At the optB88-vdW//rev-vdW-DF2 level, AlH3(N(CH3)3) on Mo(110) with an Cl precoverage of 8.0 nm⁻² (1.12 nm² of surface per periodic cell) (remark: the same calculation in rev-vdW-DF2 missed its lab check on clean surfaces; the layer rearranges into a higher form than its reference, and a lower one may exist; it may split as it lands; an adsorbed state may be short-lived) shows an adsorption energy relative to that on the clean surface (positive = destabilized) of 1.68 eV. At the r²SCAN+rVV10//rev-vdW-DF2 level, Ir(acac)(CO)2 adsorbed on Ir(111) precovered with 3.7 NH per nm² (1.61 nm² cell, acac: acetylacetonate) (remark: the same calculation in rev-vdW-DF2 missed its lab check on clean surfaces; the layer has a lower arrangement that the search missed; the search may have missed a lower arrangement of the layer) shows an adsorption energy relative to that on the clean surface (positive = destabilized) of 0.38 eV. According to RPBE//rev-vdW-DF2, RuCl4 adsorbed on Ru(0001) precovered with 4.9 C2H5 per nm² (1.02 nm² cell) (remark: the same calculation in rev-vdW-DF2 missed its lab check on clean surfaces; the layer rearranges into a higher form than its reference, and a lower one may exist; it may split as it lands; the layer has a lower arrangement that the search missed; the search may have missed a lower arrangement of the layer) has an adsorption energy relative to that on the clean surface (positive = destabilized) of 2.67 eV.